Simulation summary

Calculations on YSO [P1] (Cm order with 64% unlike pairs) with r2SCAN (remark: doubtful: it includes the strain energy of another functional's geometry) yield an energy measured from that of the Cm ordering with an unlike-pair fraction of 82% of 46.78 meV per atom.